DFT results

Within r2SCAN, CaZn2N2 [No. 164] is found to have a G of 90 GPa and a Young's modulus of elasticity of 221 GPa. GdIn7TeSe19 [P21] was studied in r2SCAN+rVV10, where its G equals 7 GPa and its Young's modulus of elasticity equals 19 GPa. LiCu3ZnSi2S7 [No. 9] was studied in r2SCAN, where its G equals 33 GPa and its Young's modulus of elasticity equals 86 GPa. CoMnO4 [No. 15] was studied in r2SCAN+U, where its G equals 72 GPa and its Young's modulus of elasticity equals 178 GPa. Within r2SCAN, BaCu2Si [P63/mmc] is found to have a G of 28 GPa and a Young's modulus of elasticity of 72 GPa. Cr3Si-type Nb3Sb was studied in r2SCAN, where its G equals 87 GPa and its Young's modulus of elasticity equals 225 GPa. Within r2SCAN+U, CuCrO2 [R-3m] is found to have a G of 57 GPa and a Young's modulus of elasticity of 155 GPa. MnNb2O3 [P4/mmm] was studied in PBEsol, where its G equals 129 GPa and its Young's modulus of elasticity equals 329 GPa. Within r2SCAN, Y3GaN2 [No. 194] is found to have a G of 75 GPa and a Young's modulus of elasticity of 183 GPa. Within r2SCAN, Be7C2N2 [No. 51] is found to have a G of 213 GPa and a Young's modulus of elasticity of 478 GPa. Within r2SCAN+rVV10, SnS2 [I-42d] is found to have a G of 11 GPa and a Young's modulus of elasticity of 28 GPa. Within r2SCAN, Ba2Os2Cu4As3P2 [No. 139] is found to have a G of 37 GPa and a Young's modulus of elasticity of 96 GPa.